Simulation summary

Nb2Mo3Si10 [Fmmm], Mo(Nb)^{×} defect, 45-atom simulation cell, with respect to the elemental phases by r2SCAN meta-GGA → formation energy -0.11 eV